Computed values

TASK gives CsAgBr2I (I4/mmm) a reflectance at 589 nm of 30.36 %, a refractive index at 589 nm of 0.629, an extinction coefficient at 589 nm of 0.979, a refractive index at 193 nm of 1.777 and an extinction coefficient at 193 nm of 0.400.
r2SCAN predicts that Al$_{2}$Ti$_{6}$O (#164) (at 3 GPa) has a reflectance at 589 nm of 54.52 %, a refractive index at 589 nm of 3.182, an extinction coefficient at 589 nm of 3.240, a refractive index at 193 nm of 1.470 and an extinction coefficient at 193 nm of 1.806.
WC gives WMn2Ge (P4/mmm) (+2.25% biaxial strain in the (001) plane, other dimensions held) a reflectance at 589 nm of 60.10 %, a refractive index at 589 nm of 3.579, an extinction coefficient at 589 nm of 3.861, a refractive index at 193 nm of 1.462 and an extinction coefficient at 193 nm of 2.763.
r2SCAN predicts that Hf3TaSe8 (R-3m) has a reflectance at 589 nm of 39.25 %, a refractive index at 589 nm of 3.188, an extinction coefficient at 589 nm of 1.858, a refractive index at 193 nm of 2.213 and an extinction coefficient at 193 nm of 1.993.
vdW-DF2 predicts that InTlTi$_{6}$N$_{2}$ (#123) has a reflectance at 589 nm of 59.70 %, a refractive index at 589 nm of 3.565, an extinction coefficient at 589 nm of 3.814, a refractive index at 193 nm of 0.873 and an extinction coefficient at 193 nm of 1.875.
r2SCAN gives AgCd2GaO4 (Aem2) a reflectance at 589 nm of 13.17 %, a refractive index at 589 nm of 2.007, an extinction coefficient at 589 nm of 0.451, a refractive index at 193 nm of 1.832 and an extinction coefficient at 193 nm of 0.645.
PBEsol predicts that Ir7Hg (Fm-3m) has a reflectance at 589 nm of 76.21 %, a refractive index at 589 nm of 2.338, an extinction coefficient at 589 nm of 5.307, a refractive index at 193 nm of 1.181 and an extinction coefficient at 193 nm of 1.805.
PBEsol predicts that Bi$_{2}$Ti$_{3}$ZrP$_{2}$ (#156) has a reflectance at 589 nm of 47.10 %, a refractive index at 589 nm of 3.408, an extinction coefficient at 589 nm of 2.518, a refractive index at 193 nm of 1.468, an extinction coefficient at 193 nm of 2.224 and a lowest optical phonon at the zone centre (negative if imaginary) of 71.05 cm⁻¹.
r²SCAN+D3(BJ) predicts that WMoNb$_{2}$Se$_{8}$ (#6) (+1% biaxial strain in the (001) plane) has a reflectance at 589 nm of 35.53 %, a refractive index at 589 nm of 3.813, an extinction coefficient at 589 nm of 0.700, a refractive index at 193 nm of 1.764 and an extinction coefficient at 193 nm of 2.253.
SCAN predicts that IrLaSbO$_{6}$ (#149) has a reflectance at 589 nm of 16.28 %, a refractive index at 589 nm of 2.338, an extinction coefficient at 589 nm of 0.166, a refractive index at 193 nm of 2.310 and an extinction coefficient at 193 nm of 1.203.
PBEsol predicts that BaCaZn4As4 (Cmmm) has a reflectance at 589 nm of 49.49 %, a refractive index at 589 nm of 5.088, an extinction coefficient at 589 nm of 1.798, a refractive index at 193 nm of 0.891 and an extinction coefficient at 193 nm of 2.297.
SCAN gives Au$_{5}$Mn (#59) (no spin) a reflectance at 589 nm of 67.62 %, a refractive index at 589 nm of 3.023, an extinction coefficient at 589 nm of 4.601, a refractive index at 193 nm of 1.406 and an extinction coefficient at 193 nm of 1.626.